According to DFT-PBE, a neutral Ni vacancy (next to 3 Fe, 3 Ni and 6 Pt) in FePtNi [Cm] (36-atom cell, from the pure elements) has a defect formation enthalpy ΔH_f of 1.43 eV. At the PBE+D3 level, a neutral gallium-site vacancy in GaAlAsBi [R3m] (supercell size: 28 atoms, reference: pure elements) (remark: doubtful: it includes the strain energy of another functional's geometry) shows a defect formation enthalpy ΔH_f of 1.22 eV. At the SevenNet-l3i5 (machine-learned potential) level, a neutral titanium-site vacancy (site 1 of 3) in Ti3Mo3Al2C4 [P3m1] (supercell size: 48 atoms, reference: pure elements) shows a defect formation enthalpy ΔH_f of 4.25 eV. According to PBEsol+D3(BJ), neutral antisite germanium on the silicon sublattice in ordered Ge0.5Si0.5O2 [Cmmm] (biaxial ε_∥ = -1.5% on (001) ≡ {001}_tet, 24 atoms/cell, μ_i from the pure elements) (remark: doubtful: it includes the strain energy of another functional's geometry) has a defect formation enthalpy ΔH_f of 3.67 eV. At the PBE+D3(BJ) level, neutral antisite niobium on the tantalum sublattice (site 1 of 2) in ordered Ta0.75Nb0.25Se2 [P-6m2] (supercell size: 36 atoms, reference: pure elements) shows a defect formation enthalpy ΔH_f of -0.13 eV. According to PET-OMat-S (machine-learned potential), a neutral Se-on-S antisite (site 2 of 3) in Zn5S3SeTe [Imm2] (30-atom cell, from the pure elements) has a defect formation enthalpy ΔH_f of 0.20 eV. According to MACE-MPA-0 (machine-learned potential), a neutral C vacancy in Ti2CN [P4/mmm] (32-atom cell, from the pure elements) has a defect formation enthalpy ΔH_f of 0.98 eV. According to WC, a neutral Zn vacancy in AuZn [P63/mmc] (32-atom cell, Au-rich) (remark: doubtful: it includes the strain energy of another functional's geometry) has a defect formation enthalpy ΔH_f of 1.02 eV. According to SevenNet-l3i5+D3(BJ) (machine-learned potential), a neutral copper interstitial in GeSiN2O [Cm] (supercell size: 30 atoms, reference: pure elements) has a defect formation enthalpy ΔH_f of 1.75 eV. According to DFT-PBE, neutral antisite germanium on the tellurium sublattice in a sheet of gallium germanium telluride (supercell size: 24 atoms, reference: pure elements) has a defect formation enthalpy ΔH_f of 1.77 eV. According to MACE-MPA-0 (machine-learned potential), a neutral hydrogen interstitial in zinc sulfide [Imm2] (Zn-rich chemical potentials, 32 atoms per supercell, biaxial ε_∥ = +0.75% in (110)) has a defect formation enthalpy ΔH_f of 1.19 eV. According to MACE-MPA-0 (machine-learned potential), a neutral oxygen-site vacancy (site 2 of 4) in ordered Hf0.25Zr0.5Ti0.25O2 [Cmm2] (supercell size: 24 atoms, reference: pure elements) has a defect formation enthalpy ΔH_f of 5.55 eV. According to r²SCAN+rVV10, neutral antisite gallium on the indium sublattice (4-fold site) in ordered InGa0.5Al0.5O3 [P1] (supercell size: 30 atoms, reference: pure elements) (remark: doubtful: it includes the strain energy of another functional's geometry) has a defect formation enthalpy ΔH_f of -1.24 eV. According to PET-OMAD-S (machine-learned potential), a neutral N interstitial in Ga4P3N [P-43m] (32-atom cell, from the pure elements) has a defect formation enthalpy ΔH_f of 1.51 eV. According to PBE+D3(BJ), a neutral selenium-site vacancy (site 2 of 4) in ordered InSe0.5S0.5 [P1] (supercell size: 32 atoms, reference: pure elements) has a defect formation enthalpy ΔH_f of 2.15 eV. According to DFT-PBE, a neutral Al vacancy (site 1 of 3) in Al3BP4 [Cm] (32-atom cell, from the pure elements) (remark: doubtful: the cell, or its vacuum, may be too small for this result) has a defect formation enthalpy ΔH_f of 2.98 eV. According to DFT (LDA), a neutral hafnium-site vacancy (site 2 of 2) in ordered HfGe0.5Si0.5O4 [I-4] (supercell size: 24 atoms, reference: pure elements) (remark: doubtful: it includes the strain energy of another functional's geometry) has a defect formation enthalpy ΔH_f of 18.67 eV. At the DFT (LDA) level, a neutral Sn vacancy in A15 Nb3Sn [Pm-3n] (32-atom cell, Sn-rich) (remark: doubtful: it includes the strain energy of another functional's geometry) shows a defect formation enthalpy ΔH_f of 5.08 eV. At the PET-OMAD-S (machine-learned potential) level, a neutral Si vacancy (site 2 of 8) in Ge3Si4 [P1] (28-atom cell, Si-rich) shows a defect formation enthalpy ΔH_f of 2.52 eV. At the r²SCAN+rVV10 level, a neutral platinum-site vacancy (next to 2 Pt, 6 Si and 2 Ti) in TiPtSi2 [Pm] (supercell size: 32 atoms, reference: pure elements) (remark: doubtful: it includes the strain energy of another functional's geometry) shows a defect formation enthalpy ΔH_f of 3.38 eV. At the DFT (LDA) level, a neutral bismuth-site vacancy in tetragonal scheelite bismuth vanadate (supercell size: 24 atoms, reference: pure elements) (remark: doubtful: it includes the strain energy of another functional's geometry) shows a defect formation enthalpy ΔH_f of 8.46 eV. At the PET-OMat-S (machine-learned potential) level, neutral antisite germanium on the tin sublattice in ordered Sn0.5Ge0.5S0.5Te0.5 [R3m] (supercell size: 28 atoms, reference: pure elements) (remark: doubtful: it includes the strain energy of another functional's geometry) shows a defect formation enthalpy ΔH_f of 0.38 eV. According to PBE+D3(BJ), a neutral magnesium-site vacancy in dolomite CaMgC2O6 [R-3] (supercell size: 40 atoms, reference: pure elements) (remark: doubtful: it includes the strain energy of another functional's geometry) has a defect formation enthalpy ΔH_f of 9.29 eV. At the PW91 level, a neutral carbon-site vacancy in B1 tantalum carbide (32-atom supercell, Ta-rich conditions) (remark: doubtful: it includes the strain energy of another functional's geometry) shows a defect formation enthalpy ΔH_f of -0.66 eV. According to SevenNet-0 (machine-learned potential), a neutral oxygen interstitial in alpha-calcium fluoride (48-atom supercell, F-rich conditions) (remark: doubtful) has a defect formation enthalpy ΔH_f of 2.94 eV. According to DFT-PBEsol, a neutral tellurium-site vacancy (site 4 of 6) in MgCd3Zn2Te6 [P3m1] (supercell size: 36 atoms, reference: pure elements) has a defect formation enthalpy ΔH_f of 2.48 eV. According to r²SCAN+D4, a neutral oxygen interstitial in calcium diantimonide [Cmcm] (30-atom supercell, Ca-rich conditions) (remark: doubtful: it includes the strain energy of another functional's geometry) has a defect formation enthalpy ΔH_f of -2.85 eV. At the DFT-PBEsol level, a neutral C vacancy in LiC6 [P6/mmm] (under -3% of biaxial strain in the (0001) plane, 42-atom cell, C-rich) shows a defect formation enthalpy ΔH_f of 4.56 eV. According to MACE-MPA-0 (machine-learned potential), a neutral zirconium-site vacancy in a sheet of zirconium disulfide (36-atom supercell, Zr-rich conditions) has a defect formation enthalpy ΔH_f of 6.54 eV. According to DFT-PBE, a neutral S vacancy (site 4 of 4) in Pb4SnS4Te [Cm] (30-atom cell, from the pure elements) (remark: doubtful: it includes the strain energy of another functional's geometry) has a defect formation enthalpy ΔH_f of 1.70 eV. At the PBE+D3(BJ) level, neutral antisite titanium on the tellurium sublattice (next to 2 Ti and 1 Zr) in ZrTi2SnTe8 [P2/m] (supercell size: 24 atoms, reference: pure elements) shows a defect formation enthalpy ΔH_f of 1.89 eV. According to DFT (LDA), neutral antisite tungsten on the germanium sublattice in WGeSi [I4mm] (supercell size: 27 atoms, reference: pure elements) (remark: doubtful: it includes the strain energy of another functional's geometry) has a defect formation enthalpy ΔH_f of 2.80 eV.